Simulation summary

compound  system  method  remark  result
N diffusion along the Σ5 (210)[001] symmetric tilt grain boundary in fcc Ir  -  RPBE  the same calculation in r2SCAN missed its lab check  energy barrier for interstitial nitrogen migration parallel to [001] 0.53 eV; energy barrier for interstitial nitrogen migration parallel to [1-20] 1.12 eV
volume diffusion of nitrogen in molybdenum  -  RPBE  the same calculation in r2SCAN missed its lab check  Em of interstitial N 0.68 eV
N diffusion along the coincidence interface of Mo(110) with β-Si3N4(0001)  15:2 heterointerface supercell, azimuthal angle 19.5°, misfit strain of 3.6% and 1.5% accommodated in Si3N4  DFT-PBEsol  the same calculation in r2SCAN missed its lab check; an idealized interface  energy barrier for interstitial nitrogen migration parallel to [-111] 2.70 eV; energy barrier for interstitial nitrogen migration parallel to [1-12] 2.31 eV